Formula & Space group & Case & Functional & Remark & Result \\
\hline
wurtzite GaN & P63mc & Be on Ga's site next to a vacancy of Ga, in its lowest form at each charge & DD-r2SCAN & not checked against measurements & V$_{rel}$ (q = -2, E$_{F}$ = VBM) -3.0 Å^3; relaxation volume of the defect with charge -2, electron chemical potential at the CBM -15.1 Å^3; sensitivity of the defect formation energy to biaxial tensile strain in the (001) plane, charge state -2, electron chemical potential at the VBM 116 meV/%; lowest slope of formation energy vs. tensile strain among defect orientations, uniaxial stress along [100], charge -2, Fermi level at the valence band maximum 19 meV/%; upper limit over orientations of the formation energy vs. tensile strain slope, uniaxial stress along [100], charge -2, Fermi energy at the valence band edge 50 meV/% \\
the reaction HCOOH* → HCOO* + H* on Mo(110) precovered with 2.9 (CH3)3CN per nm² & - & 1.75 nm² cell & r2SCAN+rVV10//rev-vdW-DF2 & the same calculation in rev-vdW-DF2 missed its lab check on clean surfaces' barriers; any barrier to entering the layer is left out & transition-state energy relative to the gas-phase reactant -1.12 eV \\
surface reaction Si$_{2}$H$_{6}$* + Cl* → SiH$_{3}$SiH$_{2}$* + HCl* on an Co/Si-terminated CoSi(100) slab precovered with 8.5 Cl adatoms per nm² & - & 1.17 nm² cell & r2SCAN+rVV10//rev-vdW-DF2 & the same calculation in rev-vdW-DF2 missed its lab check on clean surfaces' barriers; the surface itself rearranges; the layer rearranges into a higher form than its reference, and a lower one may exist; the slab's lower magnetic state isn't used & activation barrier for the back reaction starting from separately adsorbed products 1.56 eV \\
amorphous InGaZnO$_{4}$ with 6.9 OH groups/nm² & - & surface O atom (bonded to Ga and In; accepting an H bond from N; 0.4 Å below the adsorbate-free surface's top heavy atom) beside reacted SiH2(NEt2)2 (turned into C8H23N2Si (with H from the slab, on Ga and O)), coverage 0.43 per nm² & HSE06 ΔSCF on r2SCAN+rVV10 geometries & its lab check passed, but had no case like this; one small patch, and a learned potential made the glass; the surface is metastable, as it has a lower form; other products may be lower & O 1s BE (vs. E$_{vac}$ of the adsorbate-free surface, one-point calibration to experiment) 534.09 eV; XPS chemical shift of O 1s from the substrate component -0.44 eV \\